First-principles data

## bare Ru(0001) slab, surface Ru atom (bonded to H and 9 Ru, and to Si of the adsorbate; 0.1 Å above the adsorbate-free surface's top heavy atom) beside reacted SiH(NMe2)3 (split into C6H18N3Si (on Ru) and H (on Ru)), coverage 0.99 per nm²
RPBE ΔSCF on r²SCAN+rVV10 geometries results
remark: its lab check passed, but had no case like this; other products may be lower
Ru 3d5/2 core-level binding energy relative to E_F (calibrated against one experimental peak): 279.68 eV
Ru 3d5/2 relative binding energy (substrate line set to zero): -0.32 eV